At the HISS level, Mo substituting for Ga (MoGa) in β-gallium sesquioxide (Ga site with 6 O ligands, mean bond length 2.00 Å, net spin moment 2 μB when the charge is +1 and 3 μB when it is 0) (remark: the host also self-traps holes; from an extrapolated curve; such barriers missed their lab check, and real ones can be far lower) shows a hole capture barrier Eb (classical, CCD, initial charge state q = 0) of 1.58 eV.
At the DD-r²SCAN level, Al substituting for Y (AlY) in bixbyite yttrium sesquioxide (Y site with 6 O ligands, mean bond length 2.28 Å, net spin moment 0 μB when the charge is 0 and 1 μB when it is -1) (remark: from an extrapolated curve; such barriers missed their lab check, and real ones can be far lower) shows a ΔEb for electron capture, q = 0 (classical, from potential energy curves along the configuration coordinate) of 0.04 eV and a Marcus barrier for electron capture in charge state 0 of 0.05 eV.
According to HSE06, Ti on Zr's site in monoclinic ZrO2 (space group P21/c) (net spin 2 μB at charge +2 and 1 μB at charge +1) (remark: the same atoms are lower as another defect; from an extrapolated curve; such barriers missed their lab check, and real ones can be far lower) has a ΔEb for electron capture, q = +2 (classical, from potential energy curves along the configuration coordinate) of 2.46 eV.
According to HSE06, Pt on Si's site next to interstitial C in diamond cubic Si (space group Fd-3m) (net spin 0 μB at charge 0 and 1 μB at charge -1, in a metastable form at charge -1) (remark: the same atoms are lower as another defect; the spin is unsure; such barriers missed their lab check, and real ones can be far lower) has a ΔEb for electron capture, q = 0 (classical, from potential energy curves along the configuration coordinate) of 0.45 eV, a Marcus barrier for electron capture in charge state 0 of 0.46 eV and a non-radiative hole-capture barrier by Marcus theory, starting from charge state -1 of 1.93 eV.
At the HISS level, Pt substituting for Si (PtSi) in 3C-carborundum (space group F-43m) (total magnetization (μB): 0 for q = +2, 1 for q = +1) (remark: the same atoms are lower as another defect; the carrier changes its orbital on the way; from an extrapolated curve; such barriers missed their lab check, and real ones can be far lower) shows a ΔEb for electron capture, q = +2 (classical, from potential energy curves along the configuration coordinate) of 1.81 eV.
At the HISS level, Mg substituting for Hf neighboring an O vacancy (MgHf–VO) in monoclinic hafnium(IV) oxide (space group P2_1/c) (O site in a shell of 3 Hf, mean radius 2.08 Å, charge states -1 and -2 with net moments of 1 μB and 0 μB respectively, the -2 state being metastable) (remark: such barriers missed their lab check, and real ones can be far lower) shows a ΔEb for electron capture, q = -1 (classical, from potential energy curves along the configuration coordinate) of 0.01 eV and a Marcus barrier for electron capture in charge state -1 of 0.02 eV.
According to HSE06, Au substituting for Hf (AuHf) in ordered Hf0.5Zr0.5O2 (space group Pc) (total magnetization (μB): 0 for q = +1, 1 for q = 0) (remark: from an extrapolated curve; such barriers missed their lab check, and real ones can be far lower) has a ΔEb for electron capture, q = +1 (classical, from potential energy curves along the configuration coordinate) of 1.65 eV.
According to r2SCAN, Al substituting for Si neighboring the F interstitial (Al_Si–F_i) in alpha-quartz silicon(IV) oxide (space group P3_221) (total magnetization (μB): 1 for q = +1, 0 for q = 0) (remark: the same atoms are lower as another defect; one charge would lose its carrier to a band; depends on the cell's size; such barriers missed their lab check, and real ones can be far lower) has a hole capture barrier Eb (classical, CCD, initial charge state q = 0) of 0.22 eV.
At the DD-r²SCAN level, B substituting for Ga neighboring Li substituting for Ga (BGa–LiGa) in wurtzite gallium mononitride (space group P6_3mc) (total magnetization (μB): 1 for q = -1, 0 for q = -2) (remark: from an extrapolated curve; such barriers missed their lab check, and real ones can be far lower) shows a hole capture barrier Eb (classical, CCD, initial charge state q = -2) of 0.44 eV.
At the HISS level, Ga on the Zn site neighboring an In vacancy (GaZn–VIn) in indium gallium zinc oxide (InGaZnO4) (space group P2/m) (with an ordered cation distribution, In sublattice site surrounded by 6 O at 2.19 Å on average, net spin moment 1 μB when the charge is -1 and 0 μB when it is -2) (remark: such barriers missed their lab check, and real ones can be far lower) shows a ΔEb for electron capture, q = -1 (classical, from potential energy curves along the configuration coordinate) of 0.11 eV, a Marcus barrier for electron capture in charge state -1 of 0.14 eV and a non-radiative hole-capture barrier by Marcus theory, starting from charge state -2 of 0.06 eV.
At the HSE06 level, Sc substituting for Ti (ScTi) in anatase titanium(IV) oxide (total magnetization (μB): 0 for q = +1, 1 for q = 0) (remark: the same atoms are lower as another defect; the spin is unsure; may be a broken-symmetry spin state; the host also self-traps holes; from an extrapolated curve; such barriers missed their lab check, and real ones can be far lower) shows a hole capture barrier Eb (classical, CCD, initial charge state q = 0) of 0.06 eV and a non-radiative hole-capture barrier by Marcus theory, starting from charge state 0 of 0.07 eV.
At the HSE06 level, Sn on Hf's site in HfSiO4 (space group I41/amd) (net spin 1 μB at charge -1 and 0 μB at charge -2) (remark: one charge is never the lowest (negative U); such barriers missed their lab check, and real ones can be far lower) shows a ΔEb for electron capture, q = -1 (classical, from potential energy curves along the configuration coordinate) of 0.16 eV and a Marcus barrier for electron capture in charge state -1 of 0.16 eV.
According to HISS, Cu substituting for La (CuLa) in hexagonal lanthanum sesquioxide (total magnetization (μB): 1 for q = -1, 0 for q = -2) (remark: it has rearranged away from the named sites; one vibration describes it poorly; such barriers missed their lab check, and real ones can be far lower) has a ΔEb for electron capture, q = -1 (classical, from potential energy curves along the configuration coordinate) of 0.09 eV and a Marcus barrier for electron capture in charge state -1 of 0.10 eV.
At the HISS level, Mg substituting for Ge (MgGe) in quartz-type germanium(IV) oxide (total magnetization (μB): 1 for q = +1, 0 for q = 0) (remark: it has rearranged away from the named sites; the same atoms are lower as another defect; such barriers missed their lab check, and real ones can be far lower) shows a ΔEb for electron capture, q = +1 (classical, from potential energy curves along the configuration coordinate) of 1.56 eV, a Marcus barrier for electron capture in charge state +1 of 1.59 eV and a non-radiative hole-capture barrier by Marcus theory, starting from charge state 0 of 0.11 eV.
According to HSE06, C substituting for O neighboring the H interstitial (C_O–H_i) in alpha-aluminum(III) oxide (total magnetization (μB): 1 for q = -2, 0 for q = -3) (remark: one charge is never the lowest (negative U); the pair isn't bound at some charges; the carrier changes its orbital on the way; such barriers missed their lab check, and real ones can be far lower) has a ΔEb for electron capture, q = -2 (classical, from potential energy curves along the configuration coordinate) of 0.01 eV, a Marcus barrier for electron capture in charge state -2 of 0.02 eV and a non-radiative hole-capture barrier by Marcus theory, starting from charge state -3 of 0.99 eV.